Within RPBE//r2SCAN+rVV10, the etch step (*O)2SiF2 + HF(g) + HF(g) → (*O)SiF3 + *OH + HF(g) (HF breaking the Si-O back bond, with a second HF as the proton's relay; once the site has reacted with 1 HF) on α-cristobalite SiO2(101) at 4.9 NH2/nm² (periodic slab with a lateral area of 1.63 nm²) (remark: not checked against measurements; a better way to the gas may need less; the surface is metastable, as it has a lower form) is found to have a desorption energy of the gaseous product of 0.10 eV.